First-principles data

Task: estimate the r2SCAN+SOC result for Hf incorporated on the Zr sublattice (Hf_Zr) (8-fold site) in Rh3MnZr4 (No. 123) (sublattice concentration 1/16).
Answer: substitution energy -0.20 eV

Q: What does r2SCAN meta-GGA give for Sb incorporated on the Bi sublattice (Sb_Bi) in BiCa2O4 (No. 141) (sublattice concentration 1/4)?
A: The substitution energy is -2.14 eV.

Task: estimate the r2SCAN meta-GGA result for Ag incorporated on the Pd sublattice (Ag_Pd) (12-fold site) in Pd6SrSi4 (No. 187) (sublattice concentration 1/18).
Answer: substitution energy 1.48 eV

Task: estimate the PET-OMat-S (machine-learned potential) result for Ge substituting for B in RbBC4N4 (I41/a) (1 in 4) (remark: doubtful: the cell's symmetry or starting geometry may have kept it from a lower structure).
Answer: substitution energy 3.29 eV